HISS predicts that an interfacial As dangling bond backed by two Ga and one Al, with F added, in Al₂O₃ on As-terminated GaAs(001) (1.0 Å into the GaAs from interface 2, the lower As-terminated (001) face of GaAs against Al2O3) (remark: one site in one model; a lower structure may be missing; the passivant also bonds to other atoms; the passivant doesn't stay bonded at the defect; includes a wider rearrangement of the stack; the defect moves or rebonds away from this site; the same calculation in HSE06 missed its lab check) has a Fermi level position above the GaAs VBM where the stable charge state changes between 0 and -1 of 0.17 eV.